Calculated properties

Within r2SCAN meta-GGA, Ag3PbCl2F6 (C2/m) is found to have a net magnetization of 0.00 μ_B/atom.
Within r2SCAN meta-GGA, EuBN2 (R-3c) is found to have a Fermi-level DOS projected onto Eu 5d orbitals (per eV per Eu atom) of 0.039, a Fermi-level DOS projected onto Eu 4f orbitals (per eV per Eu atom) of 0.78, a Fermi-level DOS projected onto B 2p orbitals (per eV per B atom) of 0.008 and a Fermi-level DOS projected onto N 2p orbitals (per eV per N atom) of 0.12.
Within r²SCAN shifted to the HSE06 gap, LaHPo (P-6m2) is found to have a n(0) of 2.98, an electronic part of the relative permittivity (εel) of 8.87, a refractive index at 589 nm of 3.37, a birefringence in the long-wavelength limit of 0.177, a birefringence Δn at 589 nm of 0.201 and an E_onset (direct absorption, α = 1/μm) of 2.54 eV.
Within r2SCAN meta-GGA, Pu2HfH6 (Immm) is found to have a size of the spin moment per plutonium atom with spin-orbit interaction included of 4.18 Bohr magnetons.